Calculated properties

| compound | system | functional | remark | surface-normal component of the infrared intensity per cell [km/mol] |
|---|---|---|---|---|
| clean Si(001)-2×1 | band of the antisymmetric C-H stretch of CH3 bonded to Si (2 modes per cell) at the reacting site after the step SiH3CH3(g) → SiH2CH3* + H* (at the two atoms of one dimer (bare Si and bare Si)), 2.4 nm² cell | rev-vdW-DF2 | not checked against measurements; the product may have lower forms | 2.8 |
| Q³ α-cristobalite SiO2(101) surface (4.9 SiOH nm⁻²) | band of the Si-O stretch of O bonded to two Si (mixed with the O-Si stretch of SiH3 bonded to O; one mode per cell) at the reacting site before the step O-SiH3* + H2O → O-SiH2(OH)* + H2 (earlier: SiH3(NiPr2) binds at O-H and loses NiPr2 as HNiPr2), slab model with a cell area of 1.6 nm² | r2SCAN+rVV10 | not checked against measurements | 230 |